- OH on alpha-cristobalite SiO2(101) bearing 4.9 surface OCH3 groups per nm², coverage 0.61 per nm², intact: r2SCAN+rVV10 (remark: at best metastable, as a reacted form is lower in r2SCAN+rVV10) net Bader charge of the adsorbate -0.50 e, shift in the local vacuum level above the surface upon adsorption -0.20 eV, magnitude of the net Hirshfeld spin moment on the adsorbate 0.41 μB
- hydroxylated monoclinic-phase HfO2(001) at 7.6 bridging OH per nm², reaction O-H* + SiH2(NEt2)2 → O-SiH2(NEt2)* + HNEt2 (first ligand exchange), 1.06 nm² cell: r2SCAN+rVV10 (remark: not checked against measurements) energy of adsorption of the unreacted species (exothermic taken as negative) -1.55 eV, overall reaction energy ΔE (isolated reactants → isolated products) -0.93 eV, ΔE_rxn (separated reactants → separated products, best site found) -1.27 eV, reaction energy ΔE from non-interacting reactants to adsorbed products, desorption not included -1.52 eV, gaseous product desorption energy 0.59 eV